Computed values

compound & system & theory & remark & result \\
\hline
aqueous-phase scission of the germanium–silicon bond in GeH(OH)$_{2}$-SiH$_{3}$ (a molecular model for SiGe) by the OH⁻ ion & 3 additional explicit water molecules, 1 M etchant, associative mechanism & DLPNO-CCSD(T)/CBS//B3LYP-D4 plus ωB97M-V/SMD solvation & this method missed its lab check; ωB97M-V's barriers for Ge and SiGe are far above those from measured etch rates & Gibbs energy barrier at 25 °C (largest rise from the reactants or any minimum reached first) 87.8 kJ/mol; log10 of the Eyring rate per bond in s⁻¹ (25 °C, 1 mol/L of etchant) -2.6 \\
surface reaction cyclo[C(CH$_{2}$CH$_{3}$)CH$_{2}$CH$_{2}$CH$_{2}$CH](ads) → cyclo[C(CH$_{2}$CH$_{3}$)CH$_{2}$CH$_{2}$CHCH](ads) + H(ads) on IrSi(011) (Si termination, b < a < c setting) & - & RPBE//rev-vdW-DF2 & the reactant is unbound in this method, so this means little & activation barrier from the adsorbed reactant 0.79 eV \\
pseudomorphic Nb on bare TiN(111), ending in Ti & 1 monolayer & r²SCAN+rVV10 & the slab's magnetism may be an artefact & work function 4.75 eV; shortest distance from the first layer to substrate Ti 2.79 Å; Bader charge per atom of the first layer -0.41 e; magnitude of the top layer's Hirshfeld spin moment per atom 0.32 μB; top layer's d-band centre relative to the Fermi level 0.91 eV \\
AlOF → AlO + F (gas phase) & - & B2GP-PLYP-D3(BJ)//ωB97X-D3(BJ) & not checked against measurements & bond dissociation energy at 0 K 6.07 eV \\